Simulation summary

Compound	System	Theory	Remark	Result
the aqueous half-reaction [Cu(OH)3(H2O)] + H2O + e⁻ ⇌ [Cu(OH)3(H2O)2]⁻	-	ωB97M-V/SMD//B3LYP-D4 with 12 explicit outer waters	the method's mean absolute error on like measurements is 0.19 V	standard reduction potential E° versus the standard hydrogen electrode 1.80 V
SiH$_{3}$CH$_{3}$_ads → SiH$_{2}$CH$_{3}$_ads + H_ads on silicon-terminated Mo$_{3}$Si(110)	-	RPBE//rev-vdW-DF2	not checked against measurements	surface reaction energy ΔE, each adsorbate in its own cell 0.09 eV
gas-phase dissociation Zn(dmae)2 → Zn(dmae) + dmae	dmae: 2-dimethylaminoethoxo	B2GP-PLYP-D3(BJ)//ωB97X-D3(BJ)	not checked against measurements	0 K bond dissociation energy 4.38 eV
amorphous SiO2 with 4.1 OH per nm²	reaction Mo(CO)6 → Mo(CO)5* + CO at a full inhibitor layer of HCOOH (bound by HCOOH + OH* → CHO2* + H2O; 4.1 per nm²), 1.45 nm² cell	rev-vdW-DF2//r2SCAN+rVV10	not checked against measurements; one patch of a glass that a learned potential made; the separated products may be too high; the slab has a lower form	ΔE$_{r}$ for non-interacting reactants going to non-interacting products 1.06 eV
gaseous GeS	name: germanium monosulfide	binary-encounter-Bethe (BEB) theory on Hartree-Fock orbitals with an ωB97M-V threshold	not checked against measurements	total electron-impact ionization cross section at 100 eV 6.89 Å²; total electron-impact ionization cross section at 200 eV 4.95 Å²; total electron-impact ionization cross section at 500 eV 2.69 Å²; total electron-impact ionization cross section at 1000 eV 1.58 Å²
one Sc atom on free-standing pristine hexagonal bilayer SiO2	-	rev-vdW-DF2 on r2SCAN+rVV10 geometries	not checked against measurements; assumes that the spin changes freely	barrier to cross the sheet from its landing position 1.34 eV
Si-terminated TiSi(210) (lattice constants b < c < a) with adsorbed C$_{6}$H$_{6}$	-	detailed balance with unit sticking on optB88-vdW//rev-vdW-DF2	the same calculation in rev-vdW-DF2 missed its lab check on binding energies	lg(k$_{des}$/s⁻¹) at T = 200 °C 8.2; lg(k$_{des}$/s⁻¹) at T = 300 °C 9.4; lg(k$_{des}$/s⁻¹) at T = 400 °C 10.1
reaction Ru(CH2CHCHCH2)(PhEt)(g) + 24 O3(g) → Ru(s) + 12 CO2(g) + 8 H2(g) + 24 O2(g)	PhEt: ethylbenzene	optB88-vdW//rev-vdW-DF2	this method missed its lab check, putting depositions too far uphill	reaction energy (electronic) -80.54 eV; Gibbs free energy of reaction at 200 °C and 1 bar partial pressure of each gas -93.81 eV; Gibbs free energy of reaction at 300 °C and 1 bar partial pressure of each gas -96.38 eV; Gibbs free energy of reaction at 400 °C and 1 bar partial pressure of each gas -98.91 eV